HfSnS$_3$Se in P-1, no. 2, Cl incorporated on the Se sublattice (ClSe), 1/4 substitution
functional: optB88-vdW
energy of substitution: -0.63 eV

RbK2LaI6 in R3, neutral potassium monovacancy (site 2 of 2), 30-atom cell
functional: DFT (r2SCAN)
average outward breathing displacement of the defect's nearest neighbours: 0.067 Å
maximum change in position of a host atom: 0.162 Å

ScSi$_2$TaO$_8$ in I-4m2, no. 119
functional: DFT-PBEsol
cell volume per atom: 10.4 A^3/atom

Ba$_2$Sr$_2$Ca$_3$ (100) in P-1, no. 2, 7.7 Å thick film
functional: DFT (r2SCAN)
specific surface energy: 0.47 J m-2

Y5Si3 in P63/mcm, La substituting for Y (8-fold site), 1 in 20
functional: DFT-PBEsol
energy of substitution: 0.58 eV

HfSeHBr, neutral missing Se atom (VSe) in a sheet, cell size N$_{atoms}$ = 36
functional: DFT (r2SCAN)
remark: doubtful
EA: 4.10 eV

Sr$_2$Au$_3$AgAl$_4$ in C222, no. 21, Cd incorporated on the Al sublattice (CdAl) (site 3 of 3), 1/12 substitution
functional: hybrid DFT (HSE06)
density of states within about 0.4 eV of the Fermi energy: 0.397 states/eV per atom

Sc$_2$InSe in R-3m, no. 166
functional: HISS
density of states within about 0.2 eV of the Fermi energy: 0.421 states/eV per atom
⟨v$_F$⟩: 5.265 10⁵ m/s

hcp Co (0001) in P6$_3$/mmc, no. 194, 17.9 Å thick film
functional: hybrid DFT (HSE06)
remark: doubtful: the cells may be in different spin or electronic states, so their differences needn't come from the stated change
magnetic moment: 1.90 Bohr magnetons per atom

Ge3Si2 in I-4m2, neutral Ge vacancy (site 4 of 4), 30-atom cell, Ge-rich
functional: hybrid DFT (HSE06)
remark: doubtful: it includes the strain energy of another functional's geometry
ΔE$_f$: 4.28 eV

ThRuSi$_3$ in I4mm, no. 107
functional: hybrid DFT (HSE06)
density of states within about 0.2 eV of the Fermi energy: 0.273 states/eV per atom

half-Heusler TaCoSn
functional: DFT-PBEsol
electron effective mass m*: 1.20 m_0

Ge$_9$C in Cm, no. 8
functional: HSE03
density of states within about 0.4 eV of the Fermi energy: 0.038 states/eV per atom

ScAgSn (11-20) in P-6m2, no. 187, 4.7 Å thick film
functional: vdW-DF
theoretical VBM–CBM gap: 0.00 eV

Zr3Au3Cu2 in P-62m
functional: DFT (r2SCAN)
ΔH$_f$: -0.42 eV per atom

Bi$_4$CN$_{35}$ in P1, no. 1
functional: r²SCAN+D3(BJ)
largest atomic spin magnetic moment: 0.244 μB

TiRu$_4$Ge$_3$ (100) in I4/mmm, no. 139, 8.5 Å thick film
functional: r²SCAN+SOC
remark: doubtful
density of states within about 0.2 eV of the Fermi energy: 0.548 states/eV per atom

AgPbI$_3$ in Cmc2$_1$, no. 36, two-dimensional crystal, 2-layer
functional: DFT (LDA)
remark: doubtful: the result may have an error that comes from the set-up or the analysis
electron effective mass m*: 0.42 m_0

Mg$_2$Nb$_2$O$_7$ (110) in C2/m, no. 12, 15.5 Å thick film
functional: hybrid DFT (HSE06)
specific surface energy: 0.72 J m-2

cuprite Cu$_2$O
functional: HISS
theoretical VBM–CBM gap: 2.85 eV
observed: band gap = 2.1 eV (direct)

SnGe$_3$ in C2, no. 5, neutral missing Ge atom (VGe) (site 3 of 5), Sn-rich limit, 36-atom supercell
functional: DFT-PBEsol
remark: doubtful: it relaxed to a cell whose proportions differ from the given one's by over 8%
ΔE$_f$: 1.84 eV

HfZrNbS$_6$, neutral missing Hf atom (VHf) in a sheet, 36-atom simulation cell, with respect to the elemental phases
functional: r²SCAN+SOC
remark: doubtful: it includes the strain energy of another functional's geometry
ΔE$_f$: 4.82 eV

Fe$_3$InSnPb in Amm2, no. 38
functional: r²SCAN+rVV10
density of states within about 0.4 eV of the Fermi energy: 0.543 states/eV per atom
spin polarisation in the vicinity of the Fermi level: -27.08 %
largest atomic spin magnetic moment: 2.655 μB

HgZn$_4$S$_2$Te$_3$ in Cm, no. 8, Sb incorporated on the Zn sublattice (SbZn) (site 1 of 4), 1/12 substitution
functional: DFT-PBEsol
remark: doubtful: the moment doesn't fit the electron count, so bands are partly filled on this k-mesh
total magnetization of the cell: 0.795 μB
largest atomic spin magnetic moment: 0.175 μB